First-principles data

We ran r²SCAN+rVV10 on a Cl atom (bonded to Al of the surface; Cl-surface Al 2.18 Å) of the adsorbed product of the step MoO2Cl* → MoO2* + Cl* (earlier: MoO2Cl2 dissociates at its bond to Cl) on pristine aluminum (111) substrate (areal coverage of 0.91 per square nanometer) (remark: the product may have lower forms) and found that its height above the topmost non-hydrogen atom of the adsorbate-free surface is 2.5 angstrom. When a Cl atom (bonded to Si, and to Ir of the surface; Cl-Si 2.43 Å, Cl-surface Ir 2.42 Å; one of 2 alike) of intact adsorbed SiHCl3 on pristine iridium (111) substrate (areal coverage of 0.98 per square nanometer) is calculated with r²SCAN+rVV10 (remark: partly dissociated, with a bond stretched by over 18%; at best metastable, as a reacted form is lower), the height above the topmost non-hydrogen atom of the adsorbate-free surface is 2.4 angstrom. When an F atom (bonded to C; F-C 1.34 Å; one of 3 alike) of intact adsorbed hexafluoroacetylacetone (enol) on pristine molybdenum (110) substrate (areal coverage of 0.89 per square nanometer) is calculated with r²SCAN+rVV10, the height above the topmost non-hydrogen atom of the adsorbate-free surface is 3.5 angstrom. We ran r²SCAN+rVV10 on an N atom (bonded to 2 C and Hf, and to Ti of the surface; N-C 1.47 Å, N-Hf 2.16 Å, N-surface Ti 2.29 Å) of intact adsorbed HfCp(NMe2)3 on bare TiN(100) (coverage 0.86 per nm²) and found that its height above the topmost non-hydrogen atom of the adsorbate-free surface is 2.2 angstrom. We ran r²SCAN+rVV10 on an F atom (bonded to C; F-C 1.35 Å; one of 5 alike) of intact adsorbed hexafluorobutadiene on bare amorphous InGaZnO4 (coverage 0.86 per nm²) (remark: one small patch, and a learned potential made the glass; a bond of the surface opens) and found that its height above the topmost non-hydrogen atom of the adsorbate-free surface is 1.0 angstrom. When an N atom (in C11H24HfN3; bonded to 2 C and Hf; N-C 1.45 Å, N-Hf 2.08 Å) of reacted HfCp(NMe2)3 (turned into C11H24HfN3 (with H from the slab, on O)) on OH-terminated anatase TiO<sub>2</sub>(001) (4.7 terminal OH nm⁻²) (areal coverage of 0.78 per square nanometer) is calculated with r²SCAN+rVV10 (remark: the real surface's full reconstruction is left out; other products may be lower), the height above the topmost non-hydrogen atom of the adsorbate-free surface is 4.3 angstrom. When a Si atom (bonded to 2 H and N, and to 2 Ni and Si of the surface) of intact adsorbed SiH3(NiPr2) on clean NiSi(010) surface (indexed in Pnma with b as the shortest axis) (areal coverage of 0.89 per square nanometer) is calculated with r²SCAN+rVV10 (remark: the thin slab distorts; the surface is metastable, as it has a lower form), the height above the topmost non-hydrogen atom of the adsorbate-free surface is 2.0 angstrom. We ran r²SCAN+rVV10 on an N atom (bonded to 2 C and Mo; N-C 1.45 to 1.46 Å, N-Mo 2.00 Å) of intact adsorbed Mo(NMe2)4 on Ru(0001) with one hcp-bound O atom per four top-layer Ru atoms (2×2 periodicity) (areal coverage of 0.99 per square nanometer) (remark: partly dissociated, with a bond stretched by over 18%) and found that its height above the topmost non-hydrogen atom of the adsorbate-free surface is 2.8 angstrom. We ran r²SCAN+rVV10 on a Cl atom (in Cl3Hf; bonded to Hf; Cl-Hf 2.32 Å; one of 2 alike) of reacted HfCl4 (split into Cl3Hf (on F and O) and Cl (on Al)) on amorphous Al<sub>2</sub>O<sub>3</sub> with a surface fluorine density of 7.2 nm⁻² (areal coverage of 0.90 per square nanometer) (remark: one small patch, and a learned potential made the glass; the surface is metastable, as it has a lower form; other products may be lower) and found that its height above the topmost non-hydrogen atom of the adsorbate-free surface is 2.1 angstrom. When a Si atom (in Cl2Si2; bonded to Cl and Si, and to 2 Si and 2 Ti of the surface; one of 2 alike) of reacted Si2Cl6 (split into Cl2Si2 (on Si and Ti), 3 × Cl (on Ti) and Cl (on Si and Ti)) on bare C54-phase TiSi<sub>2</sub>(001) (areal coverage of 0.64 per square nanometer) is calculated with r²SCAN+rVV10 (remark: the thin slab distorts; the surface is metastable, as it has a lower form; other products may be lower), the height above the topmost non-hydrogen atom of the adsorbate-free surface is 1.7 angstrom. We ran r²SCAN+rVV10 on an F atom (bonded to W; F-W 1.86 Å) of intact adsorbed WF6 on hydroxylated monoclinic HfO2(-111), with 2.3 terminal OH and 2.3 bridging OH per nm² (coverage 0.76 per nm²) and found that its height above the topmost non-hydrogen atom of the adsorbate-free surface is 2.2 angstrom. We ran r²SCAN+rVV10 on a Co atom (in C4CoO4; bonded to 4 C, and to Si of the surface; Co-C 1.75 to 2.02 Å, Co-surface Si 2.28 Å) of reacted Co2(CO)8 (split into 2 × C4CoO4 (on Co and Si)) on clean CoSi<sub>2</sub>(111) with the surface stacking sequence Si/Co/Si (areal coverage of 0.91 per square nanometer) (remark: other products may be lower) and found that its height above the topmost non-hydrogen atom of the adsorbate-free surface is 2.1 angstrom. When an F atom (in F5Mo; bonded to Mo; F-Mo 1.92 Å) of reacted MoF6 (split into F5Mo (on N) and F (on Si)) on amorphous Si<sub>3</sub>N<sub>4</sub> with areal densities of 4.3 × 10¹⁴ NH<sub>2</sub>/cm² and 4.3 × 10¹⁴ NH/cm² (areal coverage of 0.86 per square nanometer) is calculated with r²SCAN+rVV10 (remark: one small patch, and a learned potential made the glass; the surface is metastable, as it has a lower form; other products may be lower), the height above the topmost non-hydrogen atom of the adsorbate-free surface is 1.7 angstrom. We ran r²SCAN+rVV10 on a Cl atom (bonded to Mo, and to Al of the surface; Cl-Mo 2.68 Å, Cl-surface Al 2.25 Å) of intact adsorbed MoOCl4 on bare NiAl(110) (coverage 1.08 per nm²) (remark: may be in another magnetic state; at best metastable, as a reacted form is lower) and found that its height above the topmost non-hydrogen atom of the adsorbate-free surface is 2.4 angstrom. We ran r²SCAN+rVV10 on a Hf atom (in C2H5Cl2HfO2; bonded to 2 O and 2 Cl, and to 2 O of the surface) of the adsorbed product of the step O-HfCl3* + glycol → O-HfCl2(OCH2CH2OH)* + HCl (earlier: HfCl4 binds at O-H and loses Cl as HCl) on α-cristobalite SiO<sub>2</sub> (101) with silanol number α<sub>OH</sub> = 4.9 nm⁻² (single silanols) (areal coverage of 0.61 per square nanometer) (remark: the product may have lower forms) and found that its height above the topmost non-hydrogen atom of the adsorbate-free surface is 1.3 angstrom. When a Cl atom (in Cl5Si2; bonded to Si; Cl-Si 2.12 Å; one of 3 alike) of reacted Si2Cl6 (split into Cl5Si2 (on Cu) and Cl (on Cu)) on pristine copper (111) substrate (areal coverage of 1.14 per square nanometer) is calculated with r²SCAN+rVV10 (remark: other products may be lower), the height above the topmost non-hydrogen atom of the adsorbate-free surface is 3.0 angstrom.